First-principles data

In₃La₃Pt₂ (101̄0) in P6̄2m, 13.5 Å thin film | optPBE-vdW | WF 3.16 eV
HfN₅Ti₂Zr₂ (110) in I4mm, 4.4 Å thin film | PBEsol | WF 2.66 eV
Ba₃In₂Pd₇, thin (100)-oriented layer, ~14 Å thick, indexed on the ordered crystal's axes, outermost In replaced by Al | HSE06 (remark: doubtful: a label or description may not fit the structure that was computed) | WF 3.29 eV
Ru4CuAl5 in P4/m, (110) surface, 9.3 Å film | r2SCAN | WF 4.31 eV
IrMoTaTi (110) in F4̄3m, 8.9 Å thin film | r2SCAN | WF 4.63 eV
HgMnTe₂ (112̄0) in R3̄m, 7.6 Å thin film | BEEF-vdW | WF 4.63 eV
MoSi2-type Al₂Os (001), 8.3 Å thin film | rSCAN | WF 3.11 eV
SmNi2B2C in I4/mmm, (100) surface, 7.2 Å film | HSE06 | WF 3.68 eV